Calculated properties

compound	case	functional	remark	result
interstitial O near the interface of amorphous HfO2 on amorphous InGa3Zn2O8	3.4 Å into the amorphous HfO2 from interface 2, bonded to 2 Hf + 1 O at charge +2, bonded to 3 Hf at charge -2	HSE06	one site in one model; includes a wider rearrangement of the stack; not converged with the cell's size; this method missed its lab check	defect effective U parameter centered on charge state +1 0.80 eV
interstitial O in amorphous In-Ga oxide (In:Ga = 1:1)	at a site where it rests at charge 0 as a peroxide ion, with O bonded to In at 2.26 Å, In at 2.31 Å, In at 2.41 Å, and O bonded to In at 2.16 Å, In at 2.30 Å	r²SCAN	a learned potential made the glass; not checked against measurements, and a related check on crystals missed; a single hole may be bound too weakly; one site in one model; a lower form of another sort isn't counted	correlation energy U including structural relaxation -0.47 eV
extra H atom at an interstitial site near the amorphous La2O3/amorphous SiO2 interface	5.5 Å into the amorphous La2O3 from interface 1, bonded to 1 La + 1 O at charge +2, bonded to 4 La at charge -1	HSE06	one site in one model; includes a wider rearrangement of the stack; the H stays a proton, with its electrons on the stack's own atoms; not converged with the cell's size; its depth differs with its charge; this method missed its lab check	defect effective U parameter centered on charge state +1 4.22 eV; defect effective U parameter centered on charge state 0 -2.32 eV
extra H atom at an interstitial site near the amorphous HfO2/amorphous SiO2 interface	0.1 Å into the amorphous HfO2 from interface 1, bonded to 1 O at charge +1, bonded to 1 Si at charge -1	HSE06	one site in one model; includes a wider rearrangement of the stack; the H stays a proton, with its electrons on the stack's own atoms; not converged with the cell's size; this method missed its lab check	defect effective U parameter centered on charge state 0 -2.78 eV
interstitial O near the interface of Al2O3 on cation-terminated In0.5Ga0.5As(001)	0.7 Å into the In0.5Ga0.5As from interface 2, the lower cation-terminated (001) face of In0.5Ga0.5As against Al2O3, bonded to 1 As + 1 In at charge +2, bonded to 1 Al + 1 Ga + 1 In at charge -2	HSE06	one site in one model; this method missed its lab check	defect effective U parameter centered on charge state +1 0.09 eV
Ge vacancy near the Al2O3/Ge(001) interface	4.7 Å into the Ge from interface 1, the upper (001) face of Ge against Al2O3, at a site bonded to 4 Ge	r²SCAN	one site in one model; not converged with the cell's size; the same calculation in HSE06 missed its lab check	defect effective U parameter centered on charge state -1 -0.17 eV; defect effective U parameter centered on charge state -2 0.67 eV
single As vacancy near where HfO2 meets the Ga-terminated (001) face of GaAs	7.6 Å into the GaAs from interface 1, the upper cation-terminated (001) face of GaAs against HfO2, at a site bonded to 4 Ga	HISS	one site in one model; the defect moves or rebonds away from this site; includes a wider rearrangement of the stack; the same calculation in HSE06 missed its lab check	defect effective U parameter centered on charge state -2 -0.74 eV
Sn_Si near the interface of SiO2 with the polar (0001) and (000-1) faces of 4H-SiC	1.2 Å into the amorphous SiO2 from interface 2, the C face, (000-1), of 4H-SiC against SiO2, at a site bonded to 1 C + 3 O	TASK	one site in one model; includes a wider rearrangement of the stack; its depth differs with its charge; the same calculation in HSE06 missed its lab check	defect effective U parameter centered on charge state -1 0.56 eV
interstitial H near the interface of amorphous SiO2 on monolayer MoS2	0.4 Å into the monolayer MoS2 from interface 1, bonded to 1 O at charge +1, bonded to 1 S at charge -1	HISS	one site in one model; includes a wider rearrangement of the stack; its depth differs with its charge; the same calculation in HSE06 missed its lab check	defect effective U parameter centered on charge state 0 0.27 eV
a Si vacancy near the interface of SiO2 on Si0.5Ge0.5(001) strained to Si	4.9 Å into the Si0.5Ge0.5 from interface 1, at a site bonded to 2 Ge + 2 Si	TASK	one site in one model; a nearby site is lower; a lower state of another sort isn't counted; a broken-symmetry spin state; the same calculation in HSE06 missed its lab check	defect effective U parameter centered on charge state 0 0.57 eV; defect effective U parameter centered on charge state -1 0.25 eV
V_N near the Al2O3/Al0.25Ga0.75N(0001) interface	0.9 Å into the Al0.25Ga0.75N from interface 2, the N face, (000-1), of Al0.25Ga0.75N against Al2O3, at a site bonded to 1 Al + 3 Ga	r²SCAN	one site in one model; the same calculation in HSE06 missed its lab check	defect effective U parameter centered on charge state +1 2.55 eV; defect effective U parameter centered on charge state 0 0.45 eV
an N vacancy near the interface of HfO2 on GaN(0001)	0.9 Å into the GaN from interface 2, the N face, (000-1), of GaN against HfO2, at a site bonded to 3 Ga + 1 Hf	TASK	one site in one model; the same calculation in HSE06 missed its lab check	defect effective U parameter centered on charge state 0 -0.04 eV; defect effective U parameter centered on charge state -1 1.09 eV; defect effective U parameter centered on charge state -2 -0.38 eV
extra B atom at an interstitial site near the amorphous Al2O3/amorphous InGa3Zn2O8 interface	1.4 Å into the amorphous InGa3Zn2O8 from interface 2, bonded to 4 O at charge +3, bonded to 1 Ga + 2 O at charge +1	TASK	one site in one model; includes a wider rearrangement of the stack; the defect moves or rebonds away from this site; not converged with the cell's size; an unsure charge correction; its depth differs with its charge; the same calculation in HSE06 missed its lab check	defect effective U parameter centered on charge state +2 -3.85 eV
Ga vacancy near the Al2O3/Ga-terminated GaAs(001) interface	0.8 Å into the GaAs from interface 1, the upper cation-terminated (001) face of GaAs against Al2O3, at a site bonded to 2 As + 2 O	HISS	one site in one model; includes a wider rearrangement of the stack; not converged with the cell's size; the same calculation in HSE06 missed its lab check	defect effective U parameter centered on charge state 0 -0.35 eV
molecular O2 interstitial defect in amorphous GaZnO (Ga/Zn = 1/1)	at a site beside a void where it rests at charge 0 as a triplet O2 molecule, with O bonded to Zn at 2.36 Å, and O bonded to no metal	HISS	a learned potential made the glass; not checked against measurements, and a related check on crystals missed; one site in one model	correlation energy U including structural relaxation 0.24 eV
interstitial O atom close to the interface of a-Al2O3 with bixbyite-type In2O3(001)	7.5 Å into the bixbyite In2O3 from interface 1, bonded to 1 In + 2 O at charge +2, bonded to 4 In at charge -2	HSE06	one site in one model; not converged with the cell's size; this method missed its lab check	defect effective U parameter centered on charge state +1 0.15 eV
interstitial O in amorphous In-Ga oxide (In:Ga = 1:5)	at a site where it rests at charge 0 as a peroxide ion, with O bonded to Ga at 1.97 Å, Ga at 2.01 Å, and O bonded to Ga at 1.92 Å, Ga at 2.02 Å	r²SCAN	a learned potential made the glass; not checked against measurements, and a related check on crystals missed; a single hole may be bound too weakly; one site in one model; includes a lasting rearrangement of the glass; a lower form of another sort isn't counted	correlation energy U including structural relaxation -1.19 eV
phosphorus on the indium site near the Al2O3/InP(001) interface (In-terminated InP)	0.4 Å into the InP from interface 1, the upper cation-terminated (001) face of InP against Al2O3, at a site bonded to 3 O + 2 P	HISS	one site in one model; a charge may be bound only by the small cell; the same calculation in HSE06 missed its lab check	defect effective U parameter centered on charge state 0 1.51 eV; defect effective U parameter centered on charge state -1 -0.38 eV
interstitial oxygen in amorphous indium gallium zinc oxide (In:Ga:Zn = 5:1:6)	at a site where it rests at charge 0 as a peroxide ion, with O bonded to Ga at 1.88 Å, In at 2.37 Å, and O bonded to Zn at 2.01 Å, Zn at 2.12 Å, In at 2.36 Å	HSE06 (relaxed in HSE06)	a learned potential made the glass; not checked against measurements, and a related check on crystals missed; one site in one model; includes a lasting rearrangement of the glass	correlation energy U including structural relaxation 0.22 eV
O interstitial near the Al2O3/4H-SiC(0001) interface	5.0 Å into the 4H-SiC from interface 2, the C face, (000-1), of 4H-SiC against Al2O3, bonded to 1 C + 2 Si at charge +2, bonded to 3 Si at charge -2	r²SCAN	one site in one model; the same calculation in HSE06 missed its lab check	defect effective U parameter centered on charge state +1 0.31 eV
V_N near the Si3N4/GaN(1-100) interface	0.5 Å into the GaN from interface 2, at a site bonded to 3 Ga + 1 Si	r²SCAN	one site in one model; the same calculation in HSE06 missed its lab check	defect effective U parameter centered on charge state 0 0.13 eV; defect effective U parameter centered on charge state -1 1.61 eV; defect effective U parameter centered on charge state -2 -0.06 eV
N_O near the a-HfO2/a-InGaZn4O7 interface	0.2 Å into the amorphous InGaZn4O7 from interface 2, at a site bonded to 2 Hf + 1 Zn	TASK	one site in one model; the same calculation in HSE06 missed its lab check	defect effective U parameter centered on charge state +1 0.20 eV; defect effective U parameter centered on charge state 0 0.34 eV
interstitial Fe defect in the near-interface region of model 2 of the SiO2/Si(001) stack	1.5 Å into the Si from interface 1, bonded to 4 O at charge +2, bonded to 6 Si at charge -2	TASK	one site in one model; includes a wider rearrangement of the stack; its rebonding leaves an atom further out short of a bond; the defect moves or rebonds away from this site	defect effective U parameter centered on charge state -1 0.39 eV
extra O atom at an interstitial site near the amorphous HfO2/amorphous In3GaZn2O8 interface	1.0 Å into the amorphous HfO2 from interface 1, bonded to 2 Hf + 1 O + 1 Zn at charge +2, bonded to 1 Hf + 1 In + 1 Zn at charge -2	TASK	one site in one model; includes a wider rearrangement of the stack; the defect moves or rebonds away from this site; not converged with the cell's size; the same calculation in HSE06 missed its lab check	defect effective U parameter centered on charge state +1 1.13 eV
a Ga vacancy near the interface of SiO2 on the polar faces of Al0.25Ga0.75N	5.8 Å into the Al0.25Ga0.75N from interface 1, the metal face, (0001), of Al0.25Ga0.75N against SiO2, at a site bonded to 4 N	TASK	one site in one model; the defect moves or rebonds away from this site; a broken-symmetry spin state; the same calculation in HSE06 missed its lab check	defect effective U parameter centered on charge state +1 0.93 eV
Si vacancy near the Al2O3/Si(001) interface	4.6 Å into the Si from interface 1, the upper (001) face of Si against Al2O3, at a site bonded to 4 Si	HISS	one site in one model; a nearby site is lower; a lower state of another sort isn't counted; includes a wider rearrangement of the stack; not converged with the cell's size; the same calculation in HSE06 missed its lab check	defect effective U parameter centered on charge state +1 0.25 eV; defect effective U parameter centered on charge state 0 1.26 eV
N on O's site in amorphous In-Zn oxide (In:Zn = 1:2)	mean over sites	DD-PBE0	a learned potential made the glass; not checked against measurements, and a related check on crystals missed; a single hole may be bound too weakly	correlation energy U including structural relaxation -0.18 eV
H interstitial near the amorphous HfO2/monolayer WSe2 interface	5.3 Å into the amorphous HfO2 from interface 1, bonded to 1 O at charge +1, bonded to 3 Hf at charge -1	HISS	one site in one model; its depth differs with its charge; the same calculation in HSE06 missed its lab check	defect effective U parameter centered on charge state 0 -3.57 eV
extra O atom at an interstitial site near the amorphous HfO2/amorphous In2O3 interface	1.7 Å into the amorphous HfO2 from interface 2, bonded to 2 In + 1 O at charge +2, bonded to 2 Hf + 1 In at charge -2	TASK	one site in one model; includes a wider rearrangement of the stack; the defect moves or rebonds away from this site; not converged with the cell's size; the same calculation in HSE06 missed its lab check	defect effective U parameter centered on charge state -1 -1.36 eV
Ge vacancy near the GeO2/Ge(001) interface	3.5 Å into the Ge from interface 1, at a site bonded to 4 Ge	HISS	one site in one model; a nearby site is lower; a lower state of another sort isn't counted; not converged with the cell's size; the same calculation in HSE06 missed its lab check	defect effective U parameter centered on charge state 0 0.07 eV; defect effective U parameter centered on charge state -1 0.57 eV; defect effective U parameter centered on charge state -2 0.42 eV
Si_Al near the a-Al2O3/a-SiO2 interface	4.9 Å into the amorphous Al2O3 from interface 2, at a site bonded to 5 O	TASK	one site in one model; includes a wider rearrangement of the stack; not converged with the cell's size; the same calculation in HSE06 missed its lab check	defect effective U parameter centered on charge state 0 -0.42 eV
interstitial-type H defect near the interface of an orthorhombic HfO2(100) layer on non-crystalline Al2O3	6.3 Å into the orthorhombic HfO2 from interface 2, bonded to 1 O at charge +1, bonded to 2 Hf at charge -1	TASK	one site in one model; the H stays a proton, with its electrons on the stack's own atoms; its depth differs with its charge; the same calculation in HSE06 missed its lab check	defect effective U parameter centered on charge state 0 -3.66 eV